We ran HSE06 on r2SCAN geometries on a Ga atom (bonded to 4 O at 1.82 to 1.88 Å) in a-In-Ga-O (cation ratio In:Ga = 1:2) (sample 4, generated by quenching, no defect introduced) (remark: such values missed their lab check; a learned potential made the glass) and found that its quadrupole coupling C_Q of ⁷¹Ga is 8.5 MHz.
We ran r2SCAN meta-GGA on a Ga atom (bonded to 5 O; 3.44 Å from the defect) at an O vacancy (charge +2; the missing O was bonded to 1 In and 2 Ga; nearest metals Ga at 2.6 Å, In at 2.6 Å, Ga at 2.8 Å, Ga at 3.0 Å and Ga at 3.2 Å) in amorphous multicomponent oxide with In, Ga and Zn cations in a mole ratio of 1:4:1 (remark: such values missed their lab check; a learned potential made the glass; the sign means little, as η is near 1) and found that its quadrupole coupling C_Q of ⁷¹Ga is -15.3 MHz and its field-gradient asymmetry η is 0.98.